{"formula": "Al4AsSb3", "sg": "R-3m, #166", "case": "6 GPa", "xc": "PBEsol", "volume [Å³ per atom]": 20}
{"formula": "AlC2Ta2Zr3", "sg": "P3m1, #156", "xc": "SevenNet-0 (machine-learned potential)", "volume [Å³ per atom]": 17}
{"formula": "Mo2TaTi", "sg": "Pmmm, #47", "xc": "EAM (force field)", "bulk modulus [GPa]": 202}
{"formula": "CaNb2O6", "sg": "C2/m, #12", "xc": "PET-OMat-S+D3(BJ) (machine-learned potential)", "elastic Debye temperature [K]": 462.4}
{"formula": "CScZr3", "sg": "Pm-3m, #221", "xc": "MACE-MPA-0 (machine-learned potential)", "lowest optical phonon at the zone centre (negative if imaginary) [cm⁻¹]": 115.7}
{"formula": "Cu2LaSi3", "sg": "P6/mmm, #191", "xc": "PBEsol", "volume [Å³ per atom]": 16}
{"formula": "HgRuZr2", "sg": "P4/mmm, #123", "xc": "SCAN+rVV10", "energy of formation [eV per atom]": -0.5}
{"formula": "CaNP", "sg": "P2_1/m, #11", "xc": "LDA", "remark": "doubtful: it includes the strain energy of another functional's geometry", "energy of formation [eV per atom]": -1.1}